Simulation summary

CuMnCr₄S₈ (F-43m) by r2SCAN => permittivity at 633 nm (ε1) 11, permittivity at 633 nm (ε2) 6.0